DFT results

ZrO2 (Pca21), interstitial Ar / DD-RSH-CAM (remark: the carriers may be the host's own; a lower state may be missing; a charge may not be stable; the guest may have taken a host atom's site; this method missed its lab check) / transition level above valence band (+4/+2): 1.25 eV / transition level below conduction band (+4/+2): 5.22 eV
the aqueous equilibrium [Mn(H2O)6]²⁺ + HPO4²⁻ ⇌ [Mn(HPO4)(H2O)5] + H2O, ligand, in any protonation state: phosphate / PBE0-D3(BJ)/SMD//B3LYP-D4 with no outer waters (remark: the same calculation in ωB97M-V/SMD missed its lab check; the method's mean absolute error on like measurements is 8.8 log units) / log10 of the binding constant at 25 °C: 12.6
orthorhombic titanium monosilicide (Pnma), antisite silicon on the titanium sublattice (Si(Ti)) / PBEsol + dilute-defect thermodynamics (remark: not checked against measurements) / effective formation energy at low temperature (stoichiometric crystal): 3.34 eV
the gas-phase dissociation Mo(CO)4(OH2) → Mo(CO)4 + H2O / r2SCAN-D4//ωB97X-D3(BJ) (remark: not checked against measurements) / bond dissociation energy at 0 K: 0.95 eV